| Compound | Symmetry | Method | Formation energy [eV/atom] |
|---|---|---|---|
| BaSi₂B₂O₈ | Pnma, #62 | r²SCAN | -3.00 |